Calculated properties

[rMS-RPBEl] Fe₂Co₅Ni₃ [P3m1], Pt replacing Co (Pt_{Co}) (site 5 of 5), x_Pt = 5%: density of states within about 0.4 eV of the Fermi level = 0.979 states/eV per atom, spin polarisation near the Fermi level = -62.43 %, net spin moment of the cell = 61.02 μB, largest spin moment on one atom = 2.543 μB
[r2SCAN+SOC] ScRh₂Pt [P4/mmm]: density of states within about 0.4 eV of the Fermi level = 0.808 states/eV per atom
[PBEsol] Sc₅As₄Se [Immm], neutral Sc vacancy (V_{Sc}) (site 1 of 3), simulation box of 30 atoms: density of states within about 0.4 eV of the Fermi level = 0.194 states/eV per atom
[vdW-DF2] Ba₃Ti₂O₆ [I4/mmm]: density of states within about 0.4 eV of the Fermi level = 0.470 states/eV per atom
[optB88-vdW] TiWN₂ [P3m1]: density of states within about 0.4 eV of the Fermi level = 0.590 states/eV per atom
[MGGAC] RuCu₂Al₆ [P3̄m1], Ag replacing Cu (Ag_{Cu}), 1 in every 8 substituted: density of states within about 0.4 eV of the Fermi level = 0.357 states/eV per atom
[HSE06] Ca2La4As3N2 [I4/mmm], neutral La-on-Ca antisite, 33-atom cell: density of states within about 0.4 eV of the Fermi level = 0.212 states/eV per atom
[rev-vdW-DF2] Cu₂STe [P4mm], Br replacing S (Br_{S}), x_Br = 12.5%: density of states within about 0.4 eV of the Fermi level = 0.581 states/eV per atom
[GAM] Pd₃AuZn₄ [P4/mmm]: density of states within about 0.4 eV of the Fermi level = 0.294 states/eV per atom
[PBEsol] Y₂FeAl₄Ge₂ [I4/mmm]: density of states within about 0.4 eV of the Fermi level = 0.401 states/eV per atom
[optPBE-vdW] TiPt₃Te₈ [P3̄m1], neutral Te vacancy (V_{Te}) (site 1 of 4), simulation box of 36 atoms: density of states within about 0.4 eV of the Fermi level = 0.522 states/eV per atom
[BEEF-vdW] Sc₃As₂Te [I4/mmm], neutral As vacancy (V_{As}), simulation box of 30 atoms: density of states within about 0.4 eV of the Fermi level = 0.464 states/eV per atom
[r²SCAN] LaAg₂Al₃ [P6/mmm], Y replacing La (Y_{La}), 1 in every 9 substituted: density of states within about 0.4 eV of the Fermi level = 0.268 states/eV per atom
[optB88-vdW] YAu4 [C2/m], Ag substituting for Au, 1 in 24: density of states within about 0.4 eV of the Fermi level = 0.283 states/eV per atom
[HSE06] CaTi₂O₄ [Cmcm], Na replacing Ti (Na_{Ti}), x_Na = 25%: density of states within about 0.4 eV of the Fermi level = 0.034 states/eV per atom
[optPBE-vdW] Ti3Co4Zn [R-3m]: density of states within about 0.4 eV of the Fermi level = 0.743 states/eV per atom, spin polarisation near the Fermi level = 27.75 %, largest spin moment on one atom = 0.699 μB